Computed values

VTi$_2$N$_3$ [I4/mmm], (1 1 0) facet, 8.3 Å film; vdW-DF; work function: 3.08 eV
MoSeTe [Pmma]; PBE+D3(BJ); mean electron effective mass: 0.67 electron masses
rock salt hafnium monocarbide, oxygen replacing carbon (O$_{\mathrm{C}}$), 1 in 16; PBE; density of states within about 0.4 eV of the Fermi level: 0.165 states/eV per atom
trigonal barium silicide [P-3m1], neutral barium self-interstitial (Ba$_{\mathrm{i}}$), 54-atom cell, Si-rich; PBE; formation energy: 5.03 eV
SrCaTi2O6 [I-42m], (100) surface, 8.1 Å film; PBE; calculated smallest direct gap: 2.486 eV
rhombohedral MgZnSnGeO6 [R3]; r2SCAN; hole mass (harmonic mean over directions): 2.267 m_e
MgAgSb [F-43m], Ge substituting for Sb, 1 in 8; PBEsol; density of states within about 0.4 eV of the Fermi level: 0.159 states/eV per atom
elemental silver (Ag), substitutional gold (Au$_{\mathrm{Ag}}$), 1 in 27; PET-OMat-S (machine-learned potential); substitution energy: -0.23 eV